amorphous InGaZnO4, O atom (of a hydroxyl; neighbours Ga at 2.00 Å (which has 5 O), In at 2.28 Å (5 O); H at 0.982 Å; 0.98 Å from the defect) at interstitial H (charge +1; as a hydroxyl; nearest metals Ga at 2.4 Å, In at 2.6 Å, Ga at 2.8 Å, Ga at 2.9 Å and Zn at 3.0 Å) by r²SCAN with half a core hole (remark: such values missed their lab check; a learned potential made the glass; includes a lasting rearrangement of the glass) => change in oxygen K-edge X-ray absorption onset energy from that of the same atom without the defect 1.74 eV, O K-edge absorption centroid shift relative to the same atom without the defect 1.11 eV